First-principles data

Task: estimate the HSE06 on r2SCAN geometries result for a Zn atom (neighbours O at 1.88, 1.89 and 1.95 Å; H at 1.82 Å; nearest metal Ga at 3.09 Å; 1.82 Å from the defect) at interstitial H (charge 0; as H on metal; nearest metals Zn at 1.7 Å, Zn at 1.8 Å, Ga at 3.1 Å, Zn at 3.4 Å and Ga at 3.6 Å) in amorphous InGaZnO4 of low density (5.53 g/cm³) (remark: a learned potential made the glass; the structure isn't a minimum in HSE06; the isotropic part lacks core polarization; this form is never the stable one in HSE06).
Answer: ⁶⁷Zn isotropic hf coupling -56.0 MHz, principal ⁶⁷Zn hyperfine coupling constant of smallest magnitude -44.6 MHz, principal value of A(⁶⁷Zn) with the second-largest magnitude -57.8 MHz and ⁶⁷Zn hyperfine coupling A_zz (largest-magnitude principal value) -65.7 MHz

Task: estimate the r²SCAN result for a Zn atom (neighbours O at 1.94, 2.00 and 2.03 Å; nearest metal Zn at 2.84 Å; 1.81 Å from the defect) with the most spin in its sphere at an O vacancy (charge +1; the missing O was bonded to 4 Zn; nearest metals Zn at 1.8 Å, Zn at 2.1 Å, Zn at 2.7 Å, Zn at 2.8 Å and Ga at 3.5 Å) in amorphous In-Ga-Zn-O (In:Ga:Zn = 1:3:6) (remark: not checked against measurements; a learned potential made the glass; the isotropic part lacks core polarization; this form is never the stable one in HSE06).
Answer: ⁶⁷Zn isotropic hf coupling 362 MHz, principal ⁶⁷Zn hyperfine coupling constant of smallest magnitude 352 MHz, principal value of A(⁶⁷Zn) with the second-largest magnitude 353 MHz and ⁶⁷Zn hyperfine coupling A_zz (largest-magnitude principal value) 382 MHz